First-principles data

When orthorhombic Ag₃Pd₃InSb in Imm2 (+2.4% biaxial strain in the (010) plane, other dimensions held) is calculated with vdW-DF3-opt2, the density of states within about 0.2 eV of the Fermi level is 0.392 states/eV per atom. We ran TASK on trigonal PbZn₅Se₂Te₄ in P3m1 and found that its calculated smallest direct gap is 1.589 eV. We ran DFT (r2SCAN) on orthorhombic PbZn₂O₃ in Immm (at 5 GPa) and found that its hole mass (harmonic mean over directions) is 0.840 m_e. When L12 FePd₃ in Pm3̄m (at 7.5 GPa) is calculated with EAM (force field), the volume is 13.5 Å³/atom. We ran LAK on rhombohedral Ga₃Al₂N₄P in R3m and found that its density of states within about 0.2 eV of the Fermi level is 0.042 states/eV per atom. We ran AM05 on cubic ScPd₂Cd in Fm3̄m and found that its volume is 16.8 Å³/atom. When rhombohedral PtAu₂AgIn₂ in R3m is calculated with DFT (r2SCAN), the density is 12.07 g/cm³, the mean distance to the nearest neighbour is 2.750 Å, the lattice constant a is 4.168 Å, the lattice constant c is 25.42 Å and the mean distance from the Pt site to its 7 nearest neighbours is 2.792 Å. When tetragonal VCuAl in P4/nmm is calculated with DFT (r2SCAN), the formation energy is -0.22 eV/atom.